Calculated properties

Q: What does PBEsol on HSE06 geometries give for a complex of an yttrium-for-aluminum substitution and a hafnium-for-aluminum substitution in α-Al2O3 (spin-1/2 center with charge 0 and roughly C3 symmetry)?
A: The net unpaired spin on all aluminum atoms combined is 0.03 electrons, the net unpaired spin on all hafnium atoms combined is 0.46 electrons, the net unpaired spin on all oxygen atoms combined is 0.32 electrons and the net unpaired spin on all yttrium atoms combined is 0.18 electrons.